{"formula": "tetragonal Ta4N5", "sg": "I4/m", "case": "Ti_Ta defect", "xc": "DFT-r2SCAN", "Bader charge of Ti [e]": 1.81, "magnetic moment of Ti [μB]": 0, "relaxation volume [Å³]": -1.7, "shortest Ti-N distance [Å]": 2.02}
{"formula": "rutile (TiO2)", "case": "vanadium-on-titanium substitution, charge +1, atom: Ti with 6 O at 1.88 to 2.13 Å, 3.5 Å from the defect", "xc": "DFT-r2SCAN", "Bader charge of Ti (ground state) [e]": 2.33, "change in the Bader charge of Ti (from the perfect crystal) [e]": -0.01}